First-principles data

| formula | symmetry | method | remark | maximum zone-center phonon frequency (no LO-TO splitting) [1/cm] |
|---|---|---|---|---|
| HfZrGeO$_{6}$ | P3m1, #156 | MACE-MPA-0 (machine-learned potential) | without LO-TO splitting | 584 |
| Hg$_{2}$BeSTe$_{2}$ | I$\bar{4}$m2, #119 | PET-MAD-S 1.6 (machine-learned potential) | without LO-TO splitting | 439 |
| Ta$_{2}$Re$_{7}$ | P$\bar{3}$m1, #164 | PBEsol | without LO-TO splitting | 190 |
| YNi$_{2}$Zn | Pmma, #51 | PET-OMat-S (machine-learned potential) | without LO-TO splitting | 291 |